Simulation summary

Calculations on an interstitial B atom in rhombohedral Ti$_{5}$Si (No. 155) with r²SCAN yield a binding energy (BE) of one additional B atom of -0.37 eV, a lattice volume expansion due to a single boron interstitial of 18.1 Å^3 and a change in total magnetic moment of the cell on adding one B atom of 0.00 Bohr magnetons. Calculations on an interstitial B atom in beta-NaFeO2-type magnesium silicon nitride with r²SCAN (remark: with the framework broken) yield a binding energy (BE) of one additional B atom of -5.19 eV. Calculations on an interstitial B atom in orthorhombic Cd$_{2}$MgSe$_{2}$S (No. 36) with r2SCAN+rVV10 yield a binding energy (BE) of one additional B atom of -3.85 eV, a lattice volume expansion due to a single boron interstitial of 21.0 Å^3 and a change in total magnetic moment of the cell on adding one B atom of 1 Bohr magnetons. Calculations on an interstitial B atom in orthorhombic Ni$_{4}$LaSi (No. 65) with r²SCAN yield a binding energy (BE) of one additional B atom of -0.91 eV, a lattice volume expansion due to a single boron interstitial of 16.7 Å^3 and a change in total magnetic moment of the cell on adding one B atom of 0.00 Bohr magnetons. Calculations on an interstitial B atom in rhombohedral ZrYN$_{2}$ (No. 166) with r²SCAN (remark: with one N atom pushed out of its site) yield a binding energy (BE) of one additional B atom of -3.46 eV and a lattice volume expansion due to a single boron interstitial of 16.1 Å^3. Calculations on interstitial B in monoclinic CoGe (C2/m) with r²SCAN yield a binding energy (BE) of one additional B atom of -0.91 eV, a lattice volume expansion due to a single boron interstitial of 3.8 Å^3 and a change in total magnetic moment of the cell on adding one B atom of 0.00 Bohr magnetons. With r²SCAN, we obtain for an interstitial B atom in orthorhombic Zr$_{2}$MgN$_{3}$ (No. 62) a binding energy (BE) of one additional B atom of -4.01 eV, a lattice volume expansion due to a single boron interstitial of 8.9 Å^3 and a change in total magnetic moment of the cell on adding one B atom of 0.00 Bohr magnetons. With r²SCAN, we obtain for an interstitial B atom in orthorhombic Ni$_{4}$Sc$_{5}$Si$_{6}$ (No. 71) a binding energy (BE) of one additional B atom of -1.29 eV, a lattice volume expansion due to a single boron interstitial of 3.0 Å^3 and a change in total magnetic moment of the cell on adding one B atom of 0.00 Bohr magnetons. Calculations on an interstitial B atom in orthorhombic Al$_{5}$Ge (No. 65) with r²SCAN yield a binding energy (BE) of one additional B atom of -1.06 eV, a lattice volume expansion due to a single boron interstitial of 11.1 Å^3 and a change in total magnetic moment of the cell on adding one B atom of 0.00 Bohr magnetons. Calculations on an interstitial B atom in monoclinic TaHf$_{2}$C$_{2}$ (No. 15) with r²SCAN yield a binding energy (BE) of one additional B atom of 1.43 eV, a lattice volume expansion due to a single boron interstitial of 2.8 Å^3 and a change in total magnetic moment of the cell on adding one B atom of 0.00 Bohr magnetons. Calculations on interstitial B in Zr3GaO (Cmcm) with r²SCAN yield a binding energy (BE) of one additional B atom of -0.77 eV, a lattice volume expansion due to a single boron interstitial of 9.2 Å^3 and a change in total magnetic moment of the cell on adding one B atom of 0.00 Bohr magnetons. With r²SCAN, we obtain for an interstitial B atom in orthorhombic Mn$_{5}$GeSi$_{2}$ (No. 38) a binding energy (BE) of one additional B atom of 0.26 eV, a lattice volume expansion due to a single boron interstitial of -0.6 Å^3 and a change in total magnetic moment of the cell on adding one B atom of -2.46 Bohr magnetons. Calculations on an interstitial B atom in monoclinic Ti$_{4}$ZrN (No. 15) with r²SCAN yield a binding energy (BE) of one additional B atom of 0.58 eV, a lattice volume expansion due to a single boron interstitial of 7.7 Å^3 and a change in total magnetic moment of the cell on adding one B atom of 0.00 Bohr magnetons. With r²SCAN, we obtain for interstitial B in Ti3Se (Cmcm) a binding energy (BE) of one additional B atom of 1.05 eV, a lattice volume expansion due to a single boron interstitial of 7.2 Å^3 and a change in total magnetic moment of the cell on adding one B atom of 0.00 Bohr magnetons. With r2SCAN+rVV10, we obtain for an interstitial B atom in tetragonal SnBeAg$_{2}$Te$_{4}$ (No. 121) (remark: with the framework broken) a binding energy (BE) of one additional B atom of -2.43 eV. Calculations on an interstitial B atom in orthorhombic Pt$_{10}$Zr$_{7}$ (No. 64) with r²SCAN yield a binding energy (BE) of one additional B atom of -0.41 eV, a lattice volume expansion due to a single boron interstitial of 8.4 Å^3 and a change in total magnetic moment of the cell on adding one B atom of 0.00 Bohr magnetons. Calculations on an interstitial B atom in rhombohedral Hf$_{3}$N (No. 167) with r²SCAN yield a binding energy (BE) of one additional B atom of 0.60 eV, a lattice volume expansion due to a single boron interstitial of 6.3 Å^3 and a change in total magnetic moment of the cell on adding one B atom of 0.00 Bohr magnetons. With r²SCAN, we obtain for an interstitial B atom in monoclinic RuAlO$_{4}$ (No. 14) a binding energy (BE) of one additional B atom of 4.66 eV, a lattice volume expansion due to a single boron interstitial of 4.5 Å^3 and a change in total magnetic moment of the cell on adding one B atom of 1 Bohr magnetons. With r²SCAN, we obtain for interstitial B in Ti3RhN (Cmcm) a binding energy (BE) of one additional B atom of -0.70 eV, a lattice volume expansion due to a single boron interstitial of 9.4 Å^3 and a change in total magnetic moment of the cell on adding one B atom of 0.00 Bohr magnetons. Calculations on an interstitial B atom in trigonal Al$_{4}$ZrC$_{4}$ (No. 164) with r²SCAN yield a binding energy (BE) of one additional B atom of 0.36 eV, a lattice volume expansion due to a single boron interstitial of 1.1 Å^3 and a change in total magnetic moment of the cell on adding one B atom of 0.00 Bohr magnetons. Calculations on an interstitial B atom in orthorhombic HfSc$_{4}$N$_{5}$ (No. 71) with r²SCAN yield a binding energy (BE) of one additional B atom of -4.81 eV, a lattice volume expansion due to a single boron interstitial of 7.8 Å^3 and a change in total magnetic moment of the cell on adding one B atom of 0.00 Bohr magnetons. With r²SCAN, we obtain for an interstitial B atom in rhombohedral ZrUC$_{2}$ (No. 166) a binding energy (BE) of one additional B atom of -1.73 eV, a lattice volume expansion due to a single boron interstitial of 5.4 Å^3 and a change in total magnetic moment of the cell on adding one B atom of 2.5 Bohr magnetons. Calculations on interstitial B in C40 NbSi2 (P6222) with r²SCAN yield a binding energy (BE) of one additional B atom of -1.03 eV, a lattice volume expansion due to a single boron interstitial of 4.8 Å^3 and a change in total magnetic moment of the cell on adding one B atom of 0.00 Bohr magnetons. Calculations on an interstitial B atom in orthorhombic ZnHf$_{3}$N (No. 63) with r²SCAN yield a binding energy (BE) of one additional B atom of -0.66 eV, a lattice volume expansion due to a single boron interstitial of 8.9 Å^3 and a change in total magnetic moment of the cell on adding one B atom of 0.00 Bohr magnetons. Calculations on an interstitial B atom in orthorhombic Ti$_{2}$GeSi$_{3}$ (No. 20) with r²SCAN yield a binding energy (BE) of one additional B atom of -0.97 eV, a lattice volume expansion due to a single boron interstitial of 4.8 Å^3 and a change in total magnetic moment of the cell on adding one B atom of 0.00 Bohr magnetons. Calculations on interstitial B in Bi2Mg4O9 (P-3c1) with r²SCAN (remark: with the framework broken) yield a binding energy (BE) of one additional B atom of 3.18 eV. Calculations on interstitial B in tetragonal Ru$_{5}$Ta$_{3}$B$_{2}$ (No. 127) with r²SCAN yield a binding energy (BE) of one additional B atom of -1.90 eV, a lattice volume expansion due to a single boron interstitial of 9.4 Å^3 and a change in total magnetic moment of the cell on adding one B atom of 0.00 Bohr magnetons. Calculations on an interstitial B atom in trigonal Fe$_{7}$Mn$_{2}$ (No. 164) with r²SCAN yield a binding energy (BE) of one additional B atom of -0.33 eV, a lattice volume expansion due to a single boron interstitial of 5.4 Å^3 and a change in total magnetic moment of the cell on adding one B atom of -1.54 Bohr magnetons. With r²SCAN, we obtain for an interstitial B atom in orthorhombic Al$_{6}$Fe (No. 63) a binding energy (BE) of one additional B atom of -1.23 eV, a lattice volume expansion due to a single boron interstitial of 5.1 Å^3 and a change in total magnetic moment of the cell on adding one B atom of 0.00 Bohr magnetons. With r²SCAN, we obtain for an interstitial B atom in rhombohedral Zr$_{4}$CN$_{3}$ (No. 166) (remark: with one N atom pushed out of its site) a binding energy (BE) of one additional B atom of -3.35 eV and a lattice volume expansion due to a single boron interstitial of 13.8 Å^3. Calculations on an interstitial B atom in orthorhombic nickel digermanide (NiGe$_{2}$) (No. 64) with r²SCAN yield a binding energy (BE) of one additional B atom of -2.45 eV, a lattice volume expansion due to a single boron interstitial of 10.7 Å^3 and a change in total magnetic moment of the cell on adding one B atom of 0.00 Bohr magnetons. Calculations on an interstitial B atom in tetragonal AlFe$_{3}$Si$_{2}$ (No. 123) with r²SCAN yield a binding energy (BE) of one additional B atom of -2.32 eV, a lattice volume expansion due to a single boron interstitial of 10.5 Å^3 and a change in total magnetic moment of the cell on adding one B atom of 0.00 Bohr magnetons.